Within r²SCAN + Landauer transport, W solute at the Σ9 (221)[1-10] STGB in fcc Cu (substituting for Cu, 5.21 solute atoms per nm²) (remark: this method missed its lab check on pure metals' clean boundaries; may not be converged) is found to have a RA_doped − RA_clean of 0.867 fΩ m², an area-specific resistance of 1.12 fΩ m², an average probability of electron reflection of 56.0 % and a Landauer conductance per unit area of 0.5016 ×10¹⁵ S/m².
substitutional Si on Sc sites at the Σ5 (310)[001] STGB in L1₂ Al3Sc (1.89 solute atoms per nm²) was studied in PBEsol + Landauer transport (remark: the same calculation in r2SCAN missed its lab check on pure metals' clean boundaries; the solute changed the boundary's structure; may not be converged), where its RA_doped − RA_clean equals 0.050 fΩ m², its area-specific resistance equals 1.81 fΩ m², its average probability of electron reflection equals 51.3 % and its Landauer conductance per unit area equals 0.2830 ×10¹⁵ S/m².
tungsten at a Σ5 coincidence-site-lattice symmetric tilt boundary in fcc Rh, (210) plane and [001] tilt axis (substituting for Rh, 6.19 solute atoms per nm²) was studied in r²SCAN + Landauer transport (remark: this method missed its lab check on pure metals' clean boundaries; may not be converged), where its RA_doped − RA_clean equals 0.468 fΩ m², its area-specific resistance equals 0.777 fΩ m², its average probability of electron reflection equals 64.7 % and its Landauer conductance per unit area equals 0.8323 ×10¹⁵ S/m².
Within LAK + Landauer transport, Cl solute at the Σ5 (310)[001] STGB in bcc Mo (substituting for Mo, 1.27 solute atoms per nm²) (remark: the same calculation in r2SCAN missed its lab check on pure metals' clean boundaries; may not be converged) is found to have a RA_doped − RA_clean of 0.205 fΩ m², an area-specific resistance of 0.908 fΩ m², an average probability of electron reflection of 51.8 % and a Landauer conductance per unit area of 0.5700 ×10¹⁵ S/m².
Within r²SCAN + Landauer transport, B at the Σ9 (114)[1-10] symmetric tilt grain boundary in bcc W (interstitial, 1.17 solute atoms per nm²) (remark: this method missed its lab check on pure metals' clean boundaries; may not be converged) is found to have a RA_doped − RA_clean of -0.010 fΩ m², an area-specific resistance of 1.31 fΩ m², an average probability of electron reflection of 53.3 % and a Landauer conductance per unit area of 0.4064 ×10¹⁵ S/m².
the W_Si substitutional defect at the (110) twin boundary of MnP-type NiSi (2.94 solute atoms per nm²) was studied in LAK + Landauer transport (remark: the same calculation in r2SCAN missed its lab check on pure metals' clean boundaries; may not be converged), where its RA_doped − RA_clean equals 0.82 fΩ m², its area-specific resistance equals 2.00 fΩ m², its average probability of electron reflection equals 54.6 % and its Landauer conductance per unit area equals 0.2724 ×10¹⁵ S/m².
Ti impurity at the hcp Ru (10-13)[1-210] symmetric tilt GB (substituting for Ru, 4.5 solute atoms per nm²) was studied in LAK + Landauer transport (remark: the same calculation in r2SCAN missed its lab check on pure metals' clean boundaries; may not be converged), where its RA_doped − RA_clean equals 0.188 fΩ m², its area-specific resistance equals 0.507 fΩ m², its average probability of electron reflection equals 47.2 % and its Landauer conductance per unit area equals 0.9315 ×10¹⁵ S/m².
Within LDA + Landauer transport, Co at the Σ11 (113)[1-10] symmetric tilt grain boundary in fcc Ir (substituting for Ir, 2.72 solute atoms per nm²) (remark: the same calculation in r2SCAN missed its lab check on pure metals' clean boundaries; the functionals differ widely on the added resistance; what a magnetic solute adds depends strongly on the functional; may not be converged) is found to have a RA_doped − RA_clean of 0.039 fΩ m², an area-specific resistance of 0.315 fΩ m², an average probability of electron reflection of 39.3 % and a Landauer conductance per unit area of 1.248 ×10¹⁵ S/m².
interstitial B at the Σ7 (321)[-111] symmetric tilt grain boundary in CsCl-type RuAl (3.0 solute atoms per nm²) was studied in r²SCAN + Landauer transport (remark: this method missed its lab check on pure metals' clean boundaries; the solute changed the boundary's structure; may not be converged), where its RA_doped − RA_clean equals 0.17 fΩ m², its area-specific resistance equals 1.29 fΩ m², its average probability of electron reflection equals 63.9 % and its Landauer conductance per unit area equals 0.4944 ×10¹⁵ S/m².
Within PBEsol + Landauer transport, Σ3 (112)[1-10] symmetric tilt grain boundary of CsCl-structured NiAl with substitutional S on Ni sites (2.49 solute atoms per nm²) (remark: the same calculation in r2SCAN missed its lab check on pure metals' clean boundaries; may not be converged) is found to have a RA_doped − RA_clean of 0.496 fΩ m², an area-specific resistance of 0.776 fΩ m², an average probability of electron reflection of 44.9 % and a Landauer conductance per unit area of 0.5789 ×10¹⁵ S/m².
θ-CuAl2 symmetric tilt grain boundary (112)[1-10] with substitutional Ti on Cu sites (1.21 solute atoms per nm²) was studied in PBEsol + Landauer transport (remark: the same calculation in r2SCAN missed its lab check on pure metals' clean boundaries; may include another fault beside the boundary; a lower structure may exist; may not be converged), where its RA_doped − RA_clean equals 0.215 fΩ m², its area-specific resistance equals 0.731 fΩ m², its average probability of electron reflection equals 42.9 % and its Landauer conductance per unit area equals 0.5869 ×10¹⁵ S/m².
Within r²SCAN + Landauer transport, Zn occupying Si sites at a symmetric tilt boundary in C11b MoSi2 (boundary plane (112), tilt axis [1-10]) (4.89 solute atoms per nm²) (remark: this method missed its lab check on pure metals' clean boundaries; may not be converged; sensitive to the cell, as the crystal has few channels) is found to have a RA_doped − RA_clean of 5.9 fΩ m², an area-specific resistance of 20.8 fΩ m², an average probability of electron reflection of 73.0 % and a Landauer conductance per unit area of 0.03514 ×10¹⁵ S/m².
Sn substituting for Si at the (011) twin boundary in C54 TiSi2 (3.53 solute atoms per nm², with a the shortest axis and c the longest) was studied in LAK + Landauer transport (remark: the same calculation in r2SCAN missed its lab check on pure metals' clean boundaries; may not be converged), where its RA_doped − RA_clean equals 0.164 fΩ m², its area-specific resistance equals 0.978 fΩ m², its average probability of electron reflection equals 37.6 % and its Landauer conductance per unit area equals 0.3842 ×10¹⁵ S/m².